First-principles data

- NiLa$_2$O$_3$F$_2$ [Cccm]: r2SCAN+U electron density-of-states effective mass 5.0 m0, effective density of states in the conduction band at 300 K 2.8e+20 cm⁻³, spacing of the two lowest conduction bands in the spin channel of the CBM 0.44 eV, hole effective mass m$_h$* 1.4 m0, valence band DOS mass 2.6 m0, N$_v$ at 300 K 1.1e+20 cm⁻³
- SnICl [Pnma]: r2SCAN+rVV10 electron density-of-states effective mass 1.4 m0, effective density of states in the conduction band at 300 K 4.3e+19 cm⁻³, energy separation to the next conduction band 0.00 eV, hole effective mass m$_h$* 1.2 m0, valence band DOS mass 3.8 m0, N$_v$ at 300 K 1.9e+20 cm⁻³
- MnYRbSe$_3$ [Cmcm]: r2SCAN+rVV10 electron density-of-states effective mass 4.2 m0, effective density of states in the conduction band at 300 K 2.2e+20 cm⁻³, spacing of the two lowest conduction bands in the spin channel of the CBM 0.03 eV, hole effective mass m$_h$* 2.8 m0, valence band DOS mass 5.1 m0, N$_v$ at 300 K 2.9e+20 cm⁻³
- V$_4$MnCu$_3$O$_{14}$ [P1]: r2SCAN+U electron density-of-states effective mass 7.3 m0, effective density of states in the conduction band at 300 K 5e+20 cm⁻³, spacing of the two lowest conduction bands in the spin channel of the CBM 0.04 eV, hole effective mass m$_h$* 27 m0, valence band DOS mass 14 m0, N$_v$ at 300 K 1.3e+21 cm⁻³
- C$_{11}$H$_{19}$ClNNbOSi [P$\bar{1}$]: r2SCAN+rVV10 electron density-of-states effective mass 14 m0, effective density of states in the conduction band at 300 K 1.3e+21 cm⁻³, energy separation to the next conduction band 0.00 eV, hole effective mass m$_h$* 8.3 m0, valence band DOS mass 8.4 m0, N$_v$ at 300 K 6.1e+20 cm⁻³
- KZrF$_5$·H$_2$O [P2$_1$/c]: r²SCAN electron density-of-states effective mass 23 m0, effective density of states in the conduction band at 300 K 2.8e+21 cm⁻³, energy separation to the next conduction band 0.00 eV, hole effective mass m$_h$* 34 m0, valence band DOS mass 16 m0, N$_v$ at 300 K 1.7e+21 cm⁻³
- Pu$_2$ScK$_3$O$_9$ [P$\bar{3}$m1]: r²SCAN electron density-of-states effective mass 11 m0, effective density of states in the conduction band at 300 K 9e+20 cm⁻³, spacing of the two lowest conduction bands in the spin channel of the CBM 0.01 eV, hole effective mass m$_h$* 5.2 m0, valence band DOS mass 5.2 m0, N$_v$ at 300 K 3e+20 cm⁻³
- SnK$_2$I$_2$Br$_2$ [C2/m]: r2SCAN+rVV10 electron density-of-states effective mass 0.90 m0, effective density of states in the conduction band at 300 K 2.1e+19 cm⁻³, energy separation to the next conduction band 0.80 eV, hole effective mass m$_h$* 1.0 m0, valence band DOS mass 2.0 m0, N$_v$ at 300 K 6.9e+19 cm⁻³
- C$_5$H$_7$N$_3$O$_2$ [P$\bar{1}$]: r2SCAN+rVV10 electron density-of-states effective mass 3.8 m0, effective density of states in the conduction band at 300 K 1.9e+20 cm⁻³, energy separation to the next conduction band 0.35 eV, hole effective mass m$_h$* 4.2 m0, valence band DOS mass 5.9 m0, N$_v$ at 300 K 3.6e+20 cm⁻³
- K2TbDyS4 [P2/m]: r2SCAN+rVV10 electron density-of-states effective mass 1.3 m0, effective density of states in the conduction band at 300 K 3.6e+19 cm⁻³, energy separation to the next conduction band 0.00 eV, hole effective mass m$_h$* 0.84 m0, valence band DOS mass 1.6 m0, N$_v$ at 300 K 5.3e+19 cm⁻³
- hexagonal Y(OH)3 [P63/m]: r²SCAN electron density-of-states effective mass 0.62 m0, effective density of states in the conduction band at 300 K 1.2e+19 cm⁻³, energy separation to the next conduction band 1.70 eV, hole effective mass m$_h$* 1.3 m0, valence band DOS mass 1.4 m0, N$_v$ at 300 K 4.4e+19 cm⁻³
- Mg$_2$KCsP$_2$ [P4mm]: r2SCAN+rVV10 electron density-of-states effective mass 0.31 m0, effective density of states in the conduction band at 300 K 4.4e+18 cm⁻³, energy separation to the next conduction band 0.01 eV, hole effective mass m$_h$* 0.95 m0, valence band DOS mass 2.4 m0, N$_v$ at 300 K 9.1e+19 cm⁻³
- AgSeF$_5$ [Cc]: r²SCAN electron density-of-states effective mass 2.3 m0, effective density of states in the conduction band at 300 K 8.7e+19 cm⁻³, energy separation to the next conduction band 0.30 eV, hole effective mass m$_h$* 11 m0, valence band DOS mass 17 m0, N$_v$ at 300 K 1.8e+21 cm⁻³
- HgCs$_2$SBr$_6$ [I4/mmm]: r2SCAN+rVV10 electron density-of-states effective mass 1.7 m0, effective density of states in the conduction band at 300 K 5.5e+19 cm⁻³, energy separation to the next conduction band 0.71 eV, hole effective mass m$_h$* 1.2 m0, valence band DOS mass 3.2 m0, N$_v$ at 300 K 1.5e+20 cm⁻³
- LaLiK$_2$Br$_6$ [P2$_1$/c]: r2SCAN+rVV10 electron density-of-states effective mass 39 m0, effective density of states in the conduction band at 300 K 6.2e+21 cm⁻³, energy separation to the next conduction band 0.00 eV, hole effective mass m$_h$* 7.0 m0, valence band DOS mass 10 m0, N$_v$ at 300 K 8.1e+20 cm⁻³
- PdPbP$_2$O$_7$ [Pnma]: r²SCAN electron density-of-states effective mass 5.1 m0, effective density of states in the conduction band at 300 K 2.9e+20 cm⁻³, energy separation to the next conduction band 0.00 eV, hole effective mass m$_h$* 1.0 m0, valence band DOS mass 5.6 m0, N$_v$ at 300 K 3.4e+20 cm⁻³
- TiTl$_2$LiCl$_6$ [C2/m]: r2SCAN+U+rVV10 electron density-of-states effective mass 6.2 m0, effective density of states in the conduction band at 300 K 3.9e+20 cm⁻³, spacing of the two lowest conduction bands in the spin channel of the CBM 0.03 eV, hole effective mass m$_h$* 23 m0, valence band DOS mass 12 m0, N$_v$ at 300 K 1.1e+21 cm⁻³
- PaLiSeS$_2$ [P2$_1$/m]: r²SCAN electron density-of-states effective mass 11 m0, effective density of states in the conduction band at 300 K 9.1e+20 cm⁻³, energy separation to the next conduction band 0.00 eV, hole effective mass m$_h$* 0.45 m0, valence band DOS mass 0.58 m0, N$_v$ at 300 K 1.1e+19 cm⁻³
- V$_6$Fe$_4$Ca$_3$O$_{24}$ [P$\bar{1}$]: r2SCAN+U electron density-of-states effective mass 15 m0, effective density of states in the conduction band at 300 K 1.5e+21 cm⁻³, spacing of the two lowest conduction bands in the spin channel of the CBM 0.01 eV, hole effective mass m$_h$* 20 m0, valence band DOS mass 17 m0, N$_v$ at 300 K 1.7e+21 cm⁻³
- LiMg2AtO6 [R3]: r²SCAN electron density-of-states effective mass 0.66 m0, effective density of states in the conduction band at 300 K 1.3e+19 cm⁻³, hole effective mass m$_h$* 7.1 m0, valence band DOS mass 18 m0, N$_v$ at 300 K 1.9e+21 cm⁻³, splitting of the top two valence bands 0.03 eV
- AlNa$_2$F$_5$ [Cmcm]: r²SCAN electron density-of-states effective mass 0.62 m0, effective density of states in the conduction band at 300 K 1.2e+19 cm⁻³, energy separation to the next conduction band 1.15 eV, hole effective mass m$_h$* 12 m0, valence band DOS mass 13 m0, N$_v$ at 300 K 1.1e+21 cm⁻³
- IrNi$_2$ZnO$_6$ [R3]: r2SCAN+U electron density-of-states effective mass 2.6 m0, effective density of states in the conduction band at 300 K 1.1e+20 cm⁻³, spacing of the two lowest conduction bands in the spin channel of the CBM 0.39 eV, energy of the opposite-spin conduction band minimum above the CBM 2.64 eV, hole effective mass m$_h$* 2.3 m0, valence band DOS mass 4.4 m0
- MnLi$_3$Na$_3$Cl$_8$ [R$\bar{3}$m]: r2SCAN+U electron density-of-states effective mass 10 m0, effective density of states in the conduction band at 300 K 8e+20 cm⁻³, spacing of the two lowest conduction bands in the spin channel of the CBM 0.00 eV, hole effective mass m$_h$* 2.9 m0, valence band DOS mass 3.8 m0, N$_v$ at 300 K 1.9e+20 cm⁻³
- NbCu$_2$SmSr$_2$O$_8$ [I4/mcm]: r²SCAN electron density-of-states effective mass 1.7 m0, effective density of states in the conduction band at 300 K 5.6e+19 cm⁻³, spacing of the two lowest conduction bands in the spin channel of the CBM 0.03 eV, hole effective mass m$_h$* 0.63 m0, valence band DOS mass 3.3 m0, N$_v$ at 300 K 1.5e+20 cm⁻³
- K2CePuO4 [P2/m]: r2SCAN+U electron density-of-states effective mass 7.2 m0, effective density of states in the conduction band at 300 K 4.9e+20 cm⁻³, spacing of the two lowest conduction bands in the spin channel of the CBM 0.08 eV, energy of the opposite-spin conduction band minimum above the CBM 0.53 eV, hole effective mass m$_h$* 16 m0, valence band DOS mass 18 m0
- Sr$_2$SnO$_8$H$_8$ [P2$_1$/c]: r²SCAN electron density-of-states effective mass 0.45 m0, effective density of states in the conduction band at 300 K 7.7e+18 cm⁻³, energy separation to the next conduction band 1.11 eV, hole effective mass m$_h$* 8.9 m0, valence band DOS mass 12 m0, N$_v$ at 300 K 1e+21 cm⁻³
- C10H12F6O6 [P21/c]: r2SCAN+rVV10 electron density-of-states effective mass 13 m0, effective density of states in the conduction band at 300 K 1.1e+21 cm⁻³, energy separation to the next conduction band 0.00 eV, hole effective mass m$_h$* 43 m0, valence band DOS mass 20 m0, N$_v$ at 300 K 2.3e+21 cm⁻³
- MnRb$_2$I$_4$ [P2$_1$/m]: r2SCAN+U+rVV10 electron density-of-states effective mass 11 m0, effective density of states in the conduction band at 300 K 8.7e+20 cm⁻³, spacing of the two lowest conduction bands in the spin channel of the CBM 0.01 eV, hole effective mass m$_h$* 1.6 m0, valence band DOS mass 2.9 m0, N$_v$ at 300 K 1.2e+20 cm⁻³
- AgCuF3 [I4/mmm]: r²SCAN electron density-of-states effective mass 1.3 m0, effective density of states in the conduction band at 300 K 3.8e+19 cm⁻³, spacing of the two lowest conduction bands in the spin channel of the CBM 1.90 eV, energy of the opposite-spin conduction band minimum above the CBM 0.33 eV, hole effective mass m$_h$* 1.5 m0, valence band DOS mass 3.0 m0
- MnLaN$_3$ [C2/m]: r²SCAN electron density-of-states effective mass 1.1 m0, effective density of states in the conduction band at 300 K 3.1e+19 cm⁻³, spacing of the two lowest conduction bands in the spin channel of the CBM 0.50 eV, hole effective mass m$_h$* 3.6 m0, valence band DOS mass 8.7 m0, N$_v$ at 300 K 6.4e+20 cm⁻³
- C$_{12}$H$_{17}$N$_3$O$_3$ [P$\bar{1}$]: r2SCAN+rVV10 electron density-of-states effective mass 5.3 m0, effective density of states in the conduction band at 300 K 3e+20 cm⁻³, energy separation to the next conduction band 0.02 eV, hole effective mass m$_h$* 28 m0, valence band DOS mass 15 m0, N$_v$ at 300 K 1.5e+21 cm⁻³
- C$_8$H$_{10}$BrN$_3$O$_2$ [Cc]: r2SCAN+rVV10 electron density-of-states effective mass 5.7 m0, effective density of states in the conduction band at 300 K 3.4e+20 cm⁻³, energy separation to the next conduction band 0.00 eV, hole effective mass m$_h$* 7.9 m0, valence band DOS mass 5.6 m0, N$_v$ at 300 K 3.3e+20 cm⁻³